Computed values

WC run on 2H-SiC, uniaxially strained by -2.25% along [11-20], zero transverse strain finished: reciprocal of the direction-averaged inverse hole effective mass = 0.698 m0; vs experiment: unstrained SiC (alpha, wurtzite, P63mc): hole mass = 1 m_e (300 K)